First-principles data

When ordered Hf0.25Ti0.75N (C2/m) is calculated with rev-vdW-DF2, the density of states within about 0.2 eV of the Fermi level is 0.420 states/eV per atom. We ran GFN1-xTB (tight binding) on NbWS2Se2 (P-6m2) and found that its density of states within about 0.2 eV of the Fermi level is 0.822 states/eV per atom, its elastic constant C11 is 69.28 GPa, its elastic constant C12 is 69.13 GPa, its elastic constant C13 is 21.62 GPa, its elastic constant C33 is 87.93 GPa and its elastic constant C44 is 7.81 GPa. We ran DFT (r2SCAN) on Li3Pd (I4/mmm) (on the lattice of Li3In) and found that its density of states within about 0.2 eV of the Fermi level is 0.296 states/eV per atom and its mean Fermi velocity is 6.988 10⁵ m/s. When TiHfCN (P4/mmm) (-2% biaxial strain in the (001) plane) is calculated with AM05, the density of states within about 0.2 eV of the Fermi level is 0.265 states/eV per atom and the mean Fermi velocity is 7.255 10⁵ m/s. We ran PBE+D3(BJ) on CuBiSe2 (P3m1) and found that its density of states within about 0.2 eV of the Fermi level is 0.401 states/eV per atom and its mean Fermi velocity is 4.007 10⁵ m/s. We ran PW91 on Li2PbSi (P6_3/mmc) (remark: doubtful) and found that its density of states within about 0.2 eV of the Fermi level is 0.360 states/eV per atom. We ran DFT (PBEsol) on beta-divanadium hydride (C2/m) (+3% biaxial strain in the (001) plane, other dimensions held) and found that its density of states within about 0.2 eV of the Fermi level is 0.724 states/eV per atom, its mean Fermi velocity is 3.359 10⁵ m/s, its energy relative to the unstrained cell is 22.41 meV/atom and its mean in-plane stress, positive in tension is 11.96 GPa. When CoPtNi2Si4 (Pm) (+1% biaxial strain in the (001) plane) is calculated with DFT (r2SCAN), the density of states within about 0.2 eV of the Fermi level is 0.277 states/eV per atom, the energy relative to the unstrained cell is 2.619 meV/atom and the mean in-plane stress, positive in tension is 3.287 GPa. When Ti3CN2 (Immm) is calculated with WC, the density of states within about 0.2 eV of the Fermi level is 0.352 states/eV per atom. We ran DFT (PBEsol) on SrAl4 (I4/mmm) and found that its density of states within about 0.2 eV of the Fermi level is 0.256 states/eV per atom. We ran GFN1-xTB (tight binding) on CSi3 (P3m1) (-2.4% uniaxial strain along [0001]) and found that its density of states within about 0.2 eV of the Fermi level is 0.031 states/eV per atom, its energy relative to the unstrained cell is 7.304 meV/atom and its uniaxial stress, positive in tension is -6.002 GPa. When L10 ZnPd (P4/mmm) (on the lattice of FePd) is calculated with DFT-LDA, the density of states within about 0.2 eV of the Fermi level is 0.264 states/eV per atom and the mean Fermi velocity is 10.60 10⁵ m/s. When Au3Sb2Sn (Cmmm) is calculated with AM05, the density of states within about 0.2 eV of the Fermi level is 0.478 states/eV per atom. When Mo3Cr3Sn2 (R32) is calculated with DFT (PBEsol), the density of states within about 0.2 eV of the Fermi level is 0.818 states/eV per atom. When MgSnAs2 (R3m) (+1.5% uniaxial strain along [11-20]) is calculated with DFT (PBE) (remark: doubtful), the density of states within about 0.2 eV of the Fermi level is 0.081 states/eV per atom. We ran DFT (r2SCAN) on Heusler LiNi2Sn (+1% biaxial strain in the (110) plane) and found that its density of states within about 0.2 eV of the Fermi level is 0.607 states/eV per atom, its mean Fermi velocity is 5.380 10⁵ m/s, its energy relative to the unstrained cell is 1.747 meV/atom and its mean in-plane stress, positive in tension is 2.065 GPa.